When Cs2MgBr4 (I4/mmm) is calculated with r²SCAN, the ΔH$_f$ is -2.04 eV atom⁻¹.
We ran MACE-MPA-0 (machine-learned potential) on a sheet of MgSc2Br6 (C2/m) (1 layer) (remark: doubtful: it includes the strain energy of another functional's geometry) and found that its ΔH$_f$ is -1.67 eV atom⁻¹.
We ran LDA on Ca1 Ge1 In1 (P6$_3$/mmc, No. 194) and found that its ΔH$_f$ is -0.51 eV atom⁻¹.
We ran SevenNet-0 (machine-learned potential) on Ag1 Al1 Cu2 (P4mm, No. 99) (remark: doubtful: it relaxed to a cell whose proportions differ from the given one's by over 8%) and found that its ΔH$_f$ is -0.08 eV atom⁻¹.
When Al2 Au2 Y1 (I4/mmm, No. 139) is calculated with r²SCAN, the ΔH$_f$ is -0.79 eV atom⁻¹.
We ran LDA on Ba1 Ca1 F4 O3 W1 (Cc, No. 9) (remark: doubtful: it includes the strain energy of another functional's geometry) and found that its ΔH$_f$ is -3.66 eV atom⁻¹.
We ran r²SCAN on ScBiO3 (P21/c) and found that its ΔH$_f$ is -2.52 eV atom⁻¹.
When Ga4 In2 P3 Sb3 (P3m1, No. 156) is calculated with MACE-MPA-0+D3(BJ) (machine-learned potential), the ΔH$_f$ is -0.12 eV atom⁻¹.
We ran mBEEF on Ta2Ru5Co (P4/mmm) (remark: doubtful: it includes the strain energy of another functional's geometry) and found that its ΔH$_f$ is -0.19 eV atom⁻¹.
We ran PET-OMat-S (machine-learned potential) on Co10 Mn8 Ni1 Pd1 (I4/mmm, No. 139) and found that its ΔH$_f$ is 0.00 eV atom⁻¹.
We ran r2SCAN+D3(BJ)-ATM+SOC on a freestanding sheet of S5 Se1 Sn3 (P31m, No. 157) (1 layer) (remark: doubtful: it includes the strain energy of another functional's geometry) and found that its ΔH$_f$ is -0.50 eV atom⁻¹.
When Ba1 Hf2 Pb1 S8 Sr2 (Amm2, No. 38) is calculated with GGA-PBEsol, the ΔH$_f$ is -1.64 eV atom⁻¹.
When Al1 Ge4 In3 O14 (R-3m, No. 166) is calculated with MACE-MPA-0 (machine-learned potential), the ΔH$_f$ is -1.85 eV atom⁻¹.
When Ge1 Pt1 Sn1 (F-43m, No. 216) is calculated with r2SCAN+SOC, the ΔH$_f$ is -0.31 eV atom⁻¹.
We ran PET-MAD-S 1.6 (machine-learned potential) on Ag2HgSnS2Se2 (C2) and found that its ΔH$_f$ is -0.31 eV atom⁻¹.
When Co1 Ge2 Hf3 (Pnma, No. 62) is calculated with GGA-PBEsol, the ΔH$_f$ is -0.68 eV atom⁻¹.